With HSE06 hybrid DFT, we obtain for LaBiIn2O6 (Pmn21) ((010) plane strained biaxially by +1%) a calculated electronic band gap of 4.06 eV.

Calculations on MnNi6Ga (P4/mmm) (uniaxially strained by -2.4% along [001], zero transverse strain) with WC yield a calculated electronic band gap of 0.00 eV.

Calculations on HfTiMoPd (P4mm) ((001) plane strained biaxially by +1.2%) with DFT (PBEsol) yield an average volume per atom of 16.7 Å³ per atom.

Calculations on AlB2-type NbB2 with optPBE-vdW yield an average DOS within approximately ±0.2 eV of the Fermi level of 0.371 states/eV per atom and an average band velocity magnitude at EF of 7.804 10⁵ m/s.